Calculated properties

dried amorphous SiO2 surface exposing strained Si sites (free OH density 1.4 nm⁻²), inhibitor layer of aniline (bound by aniline → C6H6N* + H*, opening a bond of the surface), lateral cell area: 1.45 nm²
functional: rev-vdW-DF2//r²SCAN+rVV10
remark: r2SCAN+rVV10 missed its lab check on layers' densities and losses; one more molecule would fit; one patch of a glass that a learned potential made; sensitive to the site; the slab has a lower form
areal density at saturation (limit: no sites left, or further molecules bound more than 1.2 eV less strongly than the first): 1.4 molecules per nm²